intermetallic IrPt4 [I4/m], -2% uniaxial strain parallel to [110]; r²SCAN; min. optical phonon freq. at Γ (imag. as negative) 97.06 1/cm
AsCaCdH [P63mc], +1.5% uniaxial strain parallel to [11-20]; r2SCAN+D3(BJ); min. optical phonon freq. at Γ (imag. as negative) 61.30 1/cm; average high-frequency dielectric constant 8.209; directionally averaged long-wavelength refractive index 2.865